Computed values

Calculations on the Al-Al pair (Al_Zr–Al_Zr) in monoclinic ZrO2 (#14) (charge -1, spin 1/2, about C1 symmetry, nucleus: Zr with 7 O at 2.03 to 2.33 Å, 2.22 Å from the atom with the most spin) with hybrid DFT (HSE06) (remark: this charge is never the stable one; the isotropic part is numerically unsure by about 3 MHz; the isotropic part lacks core polarization) yield an A(⁹¹Zr) principal value (smallest in magnitude) of 0.68 MHz, an A(⁹¹Zr) principal value (middle in magnitude) of 1.25 MHz and a ⁹¹Zr principal hyperfine coupling constant of largest magnitude of -3.74 MHz. With hybrid DFT (HSE06), we obtain for Si on Hf's site next to interstitial O in HfZrO4 (Pc) (polar orthorhombic phase, Hf and Zr in alternate (001) planes, charge +1, spin 1/2, about C1 symmetry, nucleus: Zr with 7 O at 2.03 to 2.31 Å, 2.91 Å from the atom with the most spin) (remark: this charge is never the stable one; the isotropic part is numerically unsure by about 3 MHz; the isotropic part lacks core polarization) an A(⁹¹Zr) principal value (smallest in magnitude) of -0.67 MHz, an A(⁹¹Zr) principal value (middle in magnitude) of -0.76 MHz and a ⁹¹Zr principal hyperfine coupling constant of largest magnitude of -6.09 MHz.